formula & space group & case & method & remark & result \\
\hline
ordered Ga0.5Al0.5N & Pmn21, no. 31 & -4.5% (001) biaxial strain & DFT (PBEsol) & - & energy difference ΔE with respect to the unstrained lattice 68.43 meV atom⁻¹; avg. in-plane stress (+ = tension) -23.36 GPa \\
Si3C & P-4m2, no. 115 & -0.8% (001) biaxial strain & Tersoff (force field) & doubtful: it relaxed to a cell whose proportions differ from the given one's by over 8% & energy difference ΔE with respect to the unstrained lattice 0.959 meV atom⁻¹; avg. in-plane stress (+ = tension) -1.366 GPa \\
rhombohedral Al4C3 & - & ε_[11-20] = +3%, uniaxial & PET-MAD-S 1.6 (machine-learned potential) & - & energy difference ΔE with respect to the unstrained lattice 8.103 meV atom⁻¹; axial stress under uniaxial loading (tensile positive) 7.453 GPa \\
PbO2 & I41/amd, no. 141 & +3% (100) biaxial strain & PET-MAD-S 1.6 (machine-learned potential) & - & energy difference ΔE with respect to the unstrained lattice 16.31 meV atom⁻¹; avg. in-plane stress (+ = tension) 5.229 GPa \\
MgHgSe2 & I-42d & -2% uniaxial strain along [001] & DFT (r2SCAN) & - & energy difference ΔE with respect to the unstrained lattice 0.850 meV atom⁻¹; axial stress under uniaxial loading (tensile positive) -0.476 GPa \\
rutile GeO2 & P42/mnm & +1% uniaxial strain along [110] & r²SCAN+D3(BJ) & - & energy difference ΔE with respect to the unstrained lattice 1.315 meV atom⁻¹; axial stress under uniaxial loading (tensile positive) 4.510 GPa \\
ordered Sn0.25Si0.25Ge0.5 & P3m1, no. 156 & ε_[1-100] = +3%, uniaxial & hybrid DFT (HSE06) & - & energy difference ΔE with respect to the unstrained lattice 9.364 meV atom⁻¹; axial stress under uniaxial loading (tensile positive) 3.245 GPa \\
Co2Ni3Ag & P4/mmm & +1.5% biaxial strain in the (001) plane & EAM (force field) & - & energy difference ΔE with respect to the unstrained lattice 1.557 meV atom⁻¹; avg. in-plane stress (+ = tension) 1.294 GPa \\
SiS2 & Pna21, no. 33 & +1.5% (001) biaxial strain & PET-OMAD-S (machine-learned potential) & - & energy difference ΔE with respect to the unstrained lattice 1.879 meV atom⁻¹; avg. in-plane stress (+ = tension) 0.908 GPa \\
Heusler NbCo2Al & Fm-3m & +1.6% biaxial strain in the (001) plane, other dimensions held & MACE-MPA-0 (machine-learned potential) & - & energy difference ΔE with respect to the unstrained lattice 8.541 meV atom⁻¹; avg. in-plane stress (+ = tension) 6.278 GPa \\
RuPtO4 & Cmmm & +1.2% biaxial strain in the (001) plane & hybrid DFT (HSE06) & - & energy difference ΔE with respect to the unstrained lattice 4.228 meV atom⁻¹; avg. in-plane stress (+ = tension) 5.345 GPa \\
GeSi5 & P3m1, no. 156 & -2.25% biaxial strain parallel to (0001), zero out-of-plane strain & SCAN+rVV10 & - & energy difference ΔE with respect to the unstrained lattice 17.01 meV atom⁻¹; avg. in-plane stress (+ = tension) -6.157 GPa \\
CaBiS2Br & C2/m, no. 12 & +3% biaxial strain parallel to (010), zero out-of-plane strain & DFT (PBEsol) & - & energy difference ΔE with respect to the unstrained lattice 9.702 meV atom⁻¹; avg. in-plane stress (+ = tension) 1.758 GPa \\
Mg6TiO8 & Fm-3m & -0.75% uniaxial strain along [001] & r²SCAN+rVV10 & - & energy difference ΔE with respect to the unstrained lattice 0.456 meV atom⁻¹; axial stress under uniaxial loading (tensile positive) -1.772 GPa \\
Mg6NiPtPd4 & I4/mmm & -1.6% uniaxial strain along [001] & MACE-MPA-0 (machine-learned potential) & doubtful: it relaxed to a cell whose proportions differ from the given one's by over 8% & energy difference ΔE with respect to the unstrained lattice 0.532 meV atom⁻¹; axial stress under uniaxial loading (tensile positive) -0.717 GPa \\
SnB2TiO6 & R-3 & -1.6% biaxial strain in the (11-20) plane & r²SCAN+rVV10 & - & energy difference ΔE with respect to the unstrained lattice 4.270 meV atom⁻¹; avg. in-plane stress (+ = tension) -3.964 GPa \\
MgCaO2 & R-3m, no. 166 & -1.6% (0001) biaxial strain & r²SCAN+D3(BJ) & - & energy difference ΔE with respect to the unstrained lattice 5.719 meV atom⁻¹; avg. in-plane stress (+ = tension) -5.185 GPa \\
Mg2ZnO3 & Immm & +1.6% uniaxial strain along [001], other dimensions held & DFT (r2SCAN) & - & energy difference ΔE with respect to the unstrained lattice 2.380 meV atom⁻¹; axial stress under uniaxial loading (tensile positive) 5.172 GPa \\
TeSeO6 & R-3 & +1.2% uniaxial strain along [0001] & rev-vdW-DF2 & - & energy difference ΔE with respect to the unstrained lattice 0.801 meV atom⁻¹; axial stress under uniaxial loading (tensile positive) 2.190 GPa \\
Cs2AgBiCl6 double perovskite & - & -1.6% (001) biaxial strain & DFT (PBEsol) & - & energy difference ΔE with respect to the unstrained lattice 2.791 meV atom⁻¹; avg. in-plane stress (+ = tension) -0.970 GPa \\
Cu2ZnSiS2Te2 & C2, no. 5 & +0.75% (001) biaxial strain & vdW-DF-cx & - & energy difference ΔE with respect to the unstrained lattice 0.801 meV atom⁻¹; avg. in-plane stress (+ = tension) 0.717 GPa \\
ScInAl2N4 & C2/m, no. 12 & -1% (001) biaxial strain & DFT (PBEsol) & - & energy difference ΔE with respect to the unstrained lattice 2.996 meV atom⁻¹; avg. in-plane stress (+ = tension) -4.621 GPa \\
MgHg2Zn3Te6 & P3m1, no. 156 & ε_[0001] = -3.6%, uniaxial & BLYP+U & - & energy difference ΔE with respect to the unstrained lattice 8.256 meV atom⁻¹; axial stress under uniaxial loading (tensile positive) -2.095 GPa \\
Hg2Zn3S2Te3 & R3m, no. 160 & applied [1-100]–[11-20] shear of +3% & DFT (r2SCAN) & - & energy difference ΔE with respect to the unstrained lattice 1.544 meV atom⁻¹; shear component of the stress tensor 0.619 GPa \\
Pb3Sn2SeTe4 & I4mm, no. 107 & ε_[100] = -1.2%, uniaxial & DFT (r2SCAN) & - & energy difference ΔE with respect to the unstrained lattice 0.808 meV atom⁻¹; axial stress under uniaxial loading (tensile positive) -0.633 GPa \\
In2Al2NP3 & Amm2, no. 38 & -1.5% (001) biaxial strain & DFT (r2SCAN) & - & energy difference ΔE with respect to the unstrained lattice 3.441 meV atom⁻¹; avg. in-plane stress (+ = tension) -1.871 GPa \\
Pt2B & P63/mmc, no. 194 & +2.25% (0001) biaxial strain & PET-OMat-S (machine-learned potential) & - & energy difference ΔE with respect to the unstrained lattice 9.136 meV atom⁻¹; avg. in-plane stress (+ = tension) 5.109 GPa \\
Ba2MgS2Br2 & I4/mmm, no. 139 & +2% biaxial strain parallel to (100), zero out-of-plane strain & DFT (r2SCAN) & - & energy difference ΔE with respect to the unstrained lattice 6.249 meV atom⁻¹; avg. in-plane stress (+ = tension) 1.608 GPa \\
zinc-blende CdTe & - & uniaxial strain ∥ [110]: +4.5%, transverse dimensions constant & DFT (r2SCAN) & - & energy difference ΔE with respect to the unstrained lattice 13.32 meV atom⁻¹; axial stress under uniaxial loading (tensile positive) 2.598 GPa \\
BeCu2SiS4 & I-42m, no. 121 & +1% (100) biaxial strain & DFT (r2SCAN) & - & energy difference ΔE with respect to the unstrained lattice 1.286 meV atom⁻¹; avg. in-plane stress (+ = tension) 1.227 GPa \\
ordered Ba0.5Sr0.5O2 & Cmmm, no. 65 & -1% (100) biaxial strain & PBEsol+D3 & - & energy difference ΔE with respect to the unstrained lattice 1.826 meV atom⁻¹; avg. in-plane stress (+ = tension) -2.026 GPa \\
wurtzite CdSe & P63mc & +1.12% shear strain between [1-100] and [0001] & DFT (PBEsol) & - & energy difference ΔE with respect to the unstrained lattice 0.142 meV atom⁻¹; shear component of the stress tensor 0.144 GPa \\